DFT results

r2SCAN+rVV10 predicts that BaSeS2 (#113) (at 300 K) has a median free path (heat carriers) of 30 nm, a median speed (heat carriers) of 2.2 km/s and a median lifetime (heat carriers) of 11 ps.
r2SCAN+SOC gives conduction electrons in CaAg2O4 (#88) (remark: The undoped crystal's own electrons and holes change the coefficient by 10 μV/K or more up to 10¹⁸ per cm³ at 900 K, and the second set's often at heavier doping and lower temperature too. Those values hang on the gap, and on giving electrons and holes the same relaxation time. r2SCAN usually makes a gap too narrow. HSE06 gives these bands a gap of 2.48 eV) a Seebeck coefficient at 600 K (doping 1e+18 per cm³) of -674 μV/K, a Seebeck coefficient at 600 K (doping 1e+19 per cm³) of -476 μV/K, a Seebeck coefficient at 600 K (doping 1e+20 per cm³) of -280 μV/K and a Seebeck coefficient at 600 K (doping 1e+21 per cm³) of -106 μV/K.
HSE06+SOC predicts that conduction electrons in MgScRhO4 (#74) has a Seebeck coefficient at 300 K (doping 1e+18 per cm³) of -437 μV/K, a Seebeck coefficient at 300 K (doping 1e+19 per cm³) of -244 μV/K, a Seebeck coefficient at 300 K (doping 1e+20 per cm³) of -91 μV/K and a Seebeck coefficient at 300 K (doping 1e+21 per cm³) of -60 μV/K.
r2SCAN predicts that ordered Mg0.25Zn0.75O (#8) (at 600 K) has a lattice thermal conductivity (a) of 12 W/(m K), a lattice thermal conductivity (b) of 14 W/(m K) and a lattice thermal conductivity (c) of 11 W/(m K).
r2SCAN+rVV10 gives InSn(BF4)F2 (C2) (remark: has imaginary modes; without LO-TO splitting) a highest zone-center phonon of 1087 cm-1.
r2SCAN+U predicts that Tl2U3MoO12 (#12) has a sizes of spin moments (with spin-orbit coupling, Mo) of 1.04 μB and a net spin moment (with spin-orbit coupling) of 1.98 μB per formula unit.
r2SCAN predicts that MgIn2P2 (#194) has a vibrational free energy (50 K) of 31 meV/atom, a vibrational free energy (100 K) of 27 meV/atom, a vibrational free energy (200 K) of 7 meV/atom, a vibrational free energy (298 K) of -23 meV/atom, a vibrational free energy (600 K) of -159 meV/atom and a vibrational free energy (1000 K) of -398 meV/atom.
r2SCAN gives ordered Mg0.75Zn0.25O (#123) a mean on site force constant (Mg) of 184 N/m, a mean on site force constant (Zn) of 155 N/m and a mean on site force constant (O) of 185 N/m.
r2SCAN predicts that tetragonal Nb4N3 has a thermal pressure at 300 K (a) of 5.7 MPa/K, a thermal pressure at 300 K (b) of 5.7 MPa/K and a thermal pressure at 300 K (c) of 7.0 MPa/K.
r2SCAN+SOC predicts that holes in La2O2(CN2) (P-3m1) has a Seebeck coefficient at 600 K (doping 1e+18 per cm³) of 849 μV/K, a Seebeck coefficient at 600 K (doping 1e+19 per cm³) of 650 μV/K, a Seebeck coefficient at 600 K (doping 1e+20 per cm³) of 452 μV/K and a Seebeck coefficient at 600 K (doping 1e+21 per cm³) of 251 μV/K.
HSE06+SOC gives hole-type charge carriers in LiSr3NbO6 (#167) a Seebeck coefficient at 900 K (doping 1e+18 per cm³) of 841 μV/K, a Seebeck coefficient at 900 K (doping 1e+19 per cm³) of 643 μV/K, a Seebeck coefficient at 900 K (doping 1e+20 per cm³) of 444 μV/K and a Seebeck coefficient at 900 K (doping 1e+21 per cm³) of 248 μV/K.
r2SCAN+SOC gives holes in AgCuIn2Se4 (I-4) (remark: The undoped crystal's own electrons and holes change the coefficient by 10 μV/K or more up to 10¹⁸ per cm³ at 300 K, up to 10¹⁹ at 600 K and up to 10²⁰ at 900 K, and the second set's often at heavier doping and lower temperature too. Those values, of which some even have their sign reversed, hang on the gap, and on giving electrons and holes the same relaxation time. r2SCAN usually makes a gap too narrow. HSE06 gives these bands a gap of 0.77 eV) a Seebeck coefficient at 300 K (doping 1e+18 per cm³) of 120 μV/K, a Seebeck coefficient at 300 K (doping 1e+19 per cm³) of 320 μV/K, a Seebeck coefficient at 300 K (doping 1e+20 per cm³) of 168 μV/K and a Seebeck coefficient at 300 K (doping 1e+21 per cm³) of 70 μV/K.
r2SCAN+rVV10 gives SrCa2Bi2 (#164) a highest phonon frequency of 211 cm-1, a highest longitudinal phonon frequency at gamma of 188 cm-1, a mean phonon frequency of 109 cm-1, a Debye temperature of the mean phonon frequency of 210 K, a widest phonon gap of 13 cm-1 and a zero point energy of 20.3 meV/atom.
r2SCAN gives cubic antiperovskite Na3OCl a formation energy of -1.65 eV/atom.
HSE06 predicts that W2MoTe4Se2 (#156) has an electronic permittivity of 12.8, a refractive index of 3.58, a birefringence of 1.524, a reflectance below the gap of 0.318 and an electronic polarisability of 42.2 Å³ per formula unit.
r2SCAN gives TaRhGe (#62) a rms displacement at 298 K (Ta, a) of 0.059 Å, a rms displacement at 298 K (Ta, b) of 0.071 Å, a rms displacement at 298 K (Ta, c) of 0.064 Å, a rms displacement at 298 K (Rh, a) of 0.060 Å, a rms displacement at 298 K (Rh, b) of 0.061 Å and a rms displacement at 298 K (Rh, c) of 0.062 Å.